Simulation summary

crystal, system, theory, remark, result
Ti(NH2)Br3 adsorbed on N/Ti-terminated TiN(100), -, rev-vdW-DF2, this method missed its lab check, "E_f (vs. Ti(s), HBr(g), NH3(g), H2(g)) -8.04 eV"
adsorbed SiH2OCH(CH2N(CH3)2)(CH3) on the (111) surface of copper, -, rev-vdW-DF2, this method missed its lab check, "formation energy against CH4(g), NH3(g), H2O(g), SiH4(g) and H2(g) 2.72 eV"
O interstitial in amorphous In-Zn-O (In:Zn = 1:1), "at a site where it rests at charge 0 as a peroxide ion, with O bonded to Zn at 2.04 Å, In at 2.19 Å, In at 2.21 Å, and O bonded to Zn at 2.16 Å, In at 2.23 Å, Fermi level at the conduction band minimum, against ½O2", r²SCAN, "a learned potential made the glass; not checked against measurements, and a related check on crystals missed; a single hole may be bound too weakly; one site in one model", charged-state formation energy (q = -1) 0.12 eV
interstitial F in amorphous Ga-Zn oxide (Ga:Zn = 5:1), "at a site where it rests at charge -1 as a fluoride ion, with F bonded to Ga at 1.87 Å, Fermi level at the conduction band minimum, against ½F2", HISS, a learned potential made the glass; not checked against measurements; one site in one model, charged-state formation energy (q = -1) -4.30 eV
interstitial oxygen in amorphous Ga2O3, "site hosting a peroxo group at defect charge 0, each O bound to two Ga (1.93, 2.05 Å for one and 1.85, 2.02 Å for the other), Fermi level at the bottom of the conduction band, with respect to 1/2 O2", HSE06, "a learned potential made the glass; not checked against measurements, and a related check on crystals missed; one site in one model", charged-state formation energy (q = 0) 1.27 eV; charged-state formation energy (q = -2) -2.36 eV
adsorbed CNH on Hf/N-terminated HfN(100), -, rev-vdW-DF2, this method missed its lab check; the program warned about an electronic state, "formation energy E_f with respect to gaseous CH4, NH3 and H2 1.84 eV"
O vacancy near the interface of SiO2 on the polar faces of 4H-SiC, "5.3 Å into the amorphous SiO2 from interface 2, the C face, (000-1), of 4H-SiC against SiO2, at a site bonded to 2 Si, Fermi level at the VBM of 4H-SiC, against O2 molecules", HSE06, one site in one model; not checked against measurements, ΔH_f (q = +2) 4.53 eV; ΔH_f (q = +1) 5.64 eV; ΔH_f (q = 0) 5.47 eV
cyclo[CCHCHCHCH] adsorbed on Al/Rh-terminated RhAl(110), -, RPBE//rev-vdW-DF2, the same calculation in rev-vdW-DF2 missed its lab check, formation energy relative to CH4(g) and H2(g) 7.43 eV